Within SevenNet-l3i5 (machine-learned potential), InGaNAs (R3m, No. 160) (+2% strain along [0001], no Poisson relaxation) is found to have a strain energy Es of 3.172 meV atom⁻¹ and a uniaxial stress σ (positive in tension) of 2.524 GPa.

Within PET-MAD-S 1.6+D3(BJ) (machine-learned potential), Zn3P2 (Ia-3) (+3% biaxial strain in the (001) plane) is found to have a strain energy Es of 10.66 meV atom⁻¹ and a direction-averaged in-plane stress σip (positive for tension) of 3.160 GPa.

Within PET-OMat-S (machine-learned potential), indium gallium zinc oxide (InGaZnO4) (R3m, No. 160) ((0001) biaxial strain, ε = +1.2%) is found to have a strain energy Es of 2.559 meV atom⁻¹ and a direction-averaged in-plane stress σip (positive for tension) of 2.748 GPa.

Within rigid-ion Morse (force field), Ba2CoSi2O7 (P-421m) (+1.5% shear strain between [110] and [001]) is found to have a strain energy Es of 0.419 meV atom⁻¹ and a tangential stress of 0.570 GPa.

K2NiF4-type Sr2MoO4 (uniaxially strained by +1.2% along [100]) was studied in PET-OMat-S (machine-learned potential), where its strain energy Es equals 0.088 meV atom⁻¹ and its uniaxial stress σ (positive in tension) equals 0.276 GPa.

Within DFT (PBEsol), LaAlH6 (R-3m) (+1% biaxial strain in the (0001) plane) is found to have a strain energy Es of 0.817 meV atom⁻¹ and a direction-averaged in-plane stress σip (positive for tension) of 1.617 GPa.

Within MACE-MPA-0 (machine-learned potential), ordered Hf0.75Zr0.25O2 (P1, No. 1) ((001) biaxial strain, ε = +0.5%) is found to have a strain energy Es of 0.789 meV atom⁻¹ and a direction-averaged in-plane stress σip (positive for tension) of 2.219 GPa.

cubic perovskite CsCaCl3 (Pm-3m) (+3% biaxial strain in the (110) plane) was studied in DFT-LDA, where its strain energy Es equals 9.128 meV atom⁻¹ and its direction-averaged in-plane stress σip (positive for tension) equals 1.618 GPa.

ordered W0.25Mo0.75S1.5Se0.5 (Pm, No. 6) (+1% strain along [010], no Poisson relaxation) was studied in PET-OMat-S+D3(BJ) (machine-learned potential), where its strain energy Es equals 1.151 meV atom⁻¹ and its uniaxial stress σ (positive in tension) equals 1.976 GPa.

Ti5Ge3 (P63/mcm) (-3% uniaxial strain along [1-100]) was studied in PET-OMAD-S (machine-learned potential), where its strain energy Es equals 8.314 meV atom⁻¹ and its uniaxial stress σ (positive in tension) equals -5.735 GPa.

TiNiSi2 (P4/mmm) (+1.5% biaxial strain in the (001) plane) was studied in PET-OMat-S (machine-learned potential), where its strain energy Es equals 3.624 meV atom⁻¹ and its direction-averaged in-plane stress σip (positive for tension) equals 2.859 GPa.

Within CHGNet 0.3.0 (machine-learned potential), ZrTiN2 (R-3m) (+2% biaxial strain in the (0001) plane, other dimensions held) is found to have a strain energy Es of 10.93 meV atom⁻¹ and a direction-averaged in-plane stress σip (positive for tension) of 7.856 GPa.

Within PET-MAD-S 1.6 (machine-learned potential), RuCuAl intermetallic (F-43m, No. 216) ((111) biaxial strain, ε = -3%) is found to have a strain energy Es of 3.127 meV atom⁻¹ and a direction-averaged in-plane stress σip (positive for tension) of -1.275 GPa.

alpha-CsCl ((110) biaxial strain, ε = +0.75%) was studied in PET-OMAD-S+D3(BJ) (machine-learned potential), where its strain energy Es equals 0.476 meV atom⁻¹ and its direction-averaged in-plane stress σip (positive for tension) equals 0.313 GPa.

ordered Sn0.5Ge0.5Te (Cm, No. 8) (under +3.6% shear between [001] and [010]) was studied in MACE-MPA-0 (machine-learned potential), where its strain energy Es equals 2.571 meV atom⁻¹ and its tangential stress equals 0.739 GPa.

zinc hafnium tin oxide (Zn2HfSnO6) (R3, No. 146) (uniaxially strained by +0.5% along [11-20]) was studied in SevenNet-l3i5+D3(BJ) (machine-learned potential), where its strain energy Es equals 0.182 meV atom⁻¹ and its uniaxial stress σ (positive in tension) equals 1.006 GPa.

CaZnO2 (P-4m2) (+0.75% biaxial strain in the (001) plane) was studied in DFT (PBEsol), where its strain energy Es equals 0.710 meV atom⁻¹ and its direction-averaged in-plane stress σip (positive for tension) equals 1.258 GPa.

Within rigid-ion Morse (force field), BaSrTi2O6 (I4mm) (+1.8% shear strain between [100] and [001]) (remark: doubtful) is found to have a strain energy Es of 1.618 meV atom⁻¹ and a tangential stress of 2.310 GPa.

Within DFT (PBEsol), ordered SnS1.25Se0.5Te0.25 (Cm, No. 8) ((001) plane strained biaxially by +2.25%, remaining dimensions unchanged) is found to have a strain energy Es of 7.032 meV atom⁻¹ and a direction-averaged in-plane stress σip (positive for tension) of 1.954 GPa.

Within EAM (force field), Pt3Pd (Cmmm) (+1% uniaxial strain along [100]) is found to have a strain energy Es of 0.827 meV atom⁻¹ and a uniaxial stress σ (positive in tension) of 1.724 GPa.

ordered LiCd0.5Zn0.5F3 (R3, No. 146) (uniaxially strained by +0.8% along [11-20]) was studied in WC, where its strain energy Es equals 0.168 meV atom⁻¹ and its uniaxial stress σ (positive in tension) equals 0.623 GPa.

Ta3W4Ag intermetallic (Pm, No. 6) (uniaxially strained by -0.5% along [010]) was studied in EAM (force field), where its strain energy Es equals 0.352 meV atom⁻¹ and its uniaxial stress σ (positive in tension) equals -1.351 GPa.

Within PET-OMAD-S (machine-learned potential), titanium molybdenum carbide (TiMo3C4) (C2/m, No. 12) ((001) biaxial strain, ε = +0.5%) is found to have a strain energy Es of 0.906 meV atom⁻¹ and a direction-averaged in-plane stress σip (positive for tension) of 2.877 GPa.

Within PET-OMAD-S (machine-learned potential), In5N2P2As (I-4m2, No. 119) ((001) biaxial strain, ε = -2%) is found to have a strain energy Es of 5.490 meV atom⁻¹ and a direction-averaged in-plane stress σip (positive for tension) of -1.919 GPa.

Within CHGNet 0.3.0 (machine-learned potential), beta-tridymite SiO2 (P63/mmc) (+2% biaxial strain in the (0001) plane) is found to have a strain energy Es of 10.51 meV atom⁻¹ and a direction-averaged in-plane stress σip (positive for tension) of 4.904 GPa.

Pt3NiAl4 intermetallic (R3, No. 146) ((0001) biaxial strain, ε = -1.2%) was studied in EAM (force field), where its strain energy Es equals 1.848 meV atom⁻¹ and its direction-averaged in-plane stress σip (positive for tension) equals -1.621 GPa.

Nb6Zn7 (R-3m) (-4.5% biaxial strain in the (0001) plane) was studied in DFT-LDA (remark: doubtful), where its strain energy Es equals 71.46 meV atom⁻¹.

Within MEAM (force field), Pt2Mo-type VNi2 (Immm, No. 71) (uniaxially strained by +4.5% along [100]) is found to have a strain energy Es of 13.34 meV atom⁻¹ and a uniaxial stress σ (positive in tension) of 7.637 GPa.

Within DFT (PBE), wurtzite GaAs ((0001) biaxial strain, ε = +3%) is found to have a strain energy Es of 17.60 meV atom⁻¹ and a direction-averaged in-plane stress σip (positive for tension) of 3.842 GPa.

Within DFT (PBE), a sheet of ordered MoS1.5Se0.5 (in-plane strain: +0.5%, biaxial) is found to have a strain energy Es of 0.556 meV atom⁻¹ and an average in-plane stress (tensile positive) of 0.761 N/m.

Within PET-OMat-S (machine-learned potential), CoNi4Si10 (Immm) (-2.4% biaxial strain in the (001) plane) is found to have a strain energy Es of 10.49 meV atom⁻¹ and a direction-averaged in-plane stress σip (positive for tension) of -5.703 GPa.

Within DFT (PBEsol), ordered Cd0.5Hg0.5Te (R3m, No. 160) (uniaxially strained by -1% along [1-100]) is found to have a strain energy Es of 0.432 meV atom⁻¹ and a uniaxial stress σ (positive in tension) of -0.381 GPa.